Computed values

crystal & case & method & remark & ΔBE(C 1s) vs. C bonded to 2 H, C and Al in AlEt3(g) [eV] & initial-state part of the C 1s shift (relative to C bonded to 2 H, C and Al in gaseous AlEt3) [eV] & final-state (screening) part of the C 1s shift (relative to C bonded to 2 H, C and Al in gaseous AlEt3) [eV] \\
\hline
SiO$_{2}$ (amorphous, 4.1 surface OH per nm²) & C atom (in C2H5; bonded to 2 H and C, and to Si of the surface) of reacted AlEt3 (split into C4H10Al (on O) and C2H5 (on Si)), coverage = 0.69/nm2 & r2SCAN ΔSCF on r2SCAN+rVV10 geometries & not checked against measurements; one small patch, and a learned potential made the glass; the surface is metastable, as it has a lower form; other products may be lower & 0.62 & 1.55 & -0.93 \\